Formula; Symmetry; Case; Functional; Remark; Result; experiment
Au2NaClBr2; P3m1; at 1 GPa; PBE+D3(BJ); -; computed VBM–CBM gap 0.00 eV; -
orthorhombic FeCoPtNi; Pmmm; (001)-plane biaxial strain: +2%; PET-OMat-S (machine-learned potential); -; mean atomic volume 12.6 A^3/atom; -
cubic ordered Al0.75Ga0.25As; P-43m; (111)-plane biaxial strain: +4.5%; GGA-PBEsol; doubtful: it includes the strain energy of another functional's geometry; energy difference ΔE with respect to the unstrained lattice 52.83 meV per atom; -
CdHg2Te3; C2; -; GGA-PBEsol; -; "lattice parameter along the a axis 7.792 Å; unit cell dimension b 4.535 Å; unit-cell edge length c 10.22 Å; ρ_calc 8.253 g/cc; average nearest-neighbor distance ⟨d_NN⟩ 2.747 Å; lattice parameter β (conventional cell) 92.24 degrees"; -
orthorhombic Nb5MoN6; Amm2; under uniaxial strain of +2% in the [010] direction; rev-vdW-DF2; -; near-Fermi-level density of states (DOS, window half-width ≈ 0.4 eV) 0.238 states/eV per atom; -
D022 TiAl3; -; -; GGA-PBEsol; -; "near-Fermi-level density of states (DOS, window half-width ≈ 0.2 eV) 0.436 states/eV per atom; arithmetic mean of the Voigt and Reuss shear moduli 92.10 GPa; polycrystalline Young's modulus (Hill) 216.7 GPa; second-order elastic constant C11 201.7 GPa; second-order elastic constant C12 89.21 GPa; second-order elastic constant C13 48.91 GPa"; shear modulus 93 GPa (tI8, polycrystal, average of single-crystal constants), Young's modulus 215 GPa, C11 217.7 GPa (tetragonal, single crystal), C12 57.7 GPa (tetragonal, single crystal), C13 45.5 GPa (tetragonal, single crystal)
orthorhombic CoNiGe2; Pmc21; sheared by +2.25% between the [100] and [010] axes; GGA-PBE; -; "average nearest-neighbor distance ⟨d_NN⟩ 2.344 Å; minimum first-shell distance around Co 2.340 Å; longest Co–X distance (X = first-shell neighbor) 2.930 Å"; -
cubic PtCoSi; F-43m; -; r²SCAN; -; "near-Fermi-level density of states (DOS, window half-width ≈ 0.2 eV) 0.435 states/eV per atom; Fermi velocity averaged over the Fermi surface 6.667 10⁵ m/s"; -